According to DFT (LDA), NbCu [R-3m] has a density of states N(E) averaged over approximately EF ± 0.2 eV of 0.839 states/eV per atom and a mean carrier speed at the Fermi energy of 5.449 10⁵ m/s.

At the rVV10 level, PNiSe3 [C2/m, no. 12] (at 4.5 GPa) shows a density of states N(E) averaged over approximately EF ± 0.2 eV of 0.688 states/eV per atom.

At the DFT (LDA) level, In2Ag3Au [P-6m2, no. 187] shows a density of states N(E) averaged over approximately EF ± 0.2 eV of 0.232 states/eV per atom.

At the DFT (PBEsol) level, Cu3AuGe4 [P2/m, no. 10] (+3% uniaxial strain along [100]) shows a density of states N(E) averaged over approximately EF ± 0.2 eV of 0.354 states/eV per atom, an elastic strain energy of 6.214 meV atom⁻¹ and a stress along the uniaxial loading direction (positive for tension) of 4.131 GPa.